First-principles data

Calculations on the [Pt(C2H4NO2)(H2O)2]⁺ cation in water (square planar, singlet, ligand bound by 1 amine N and 1 carboxyl O; ligand, in any protonation state: glycinate) with B3LYP-D4/C-PCM with 12 explicit outer waters yield a mean length of the Pt–O bonds to the ligand's carboxyl donors of 1.996 Å, a dav(Pt–N_amine) of 2.028 Å, a mean Pt–O(water) bond distance of 2.076 Å, a hydrogen-bond number NHB (donor: solute, acceptor: outer waters) of 5 and a total number of HBs accepted from the outer solvating waters of 4.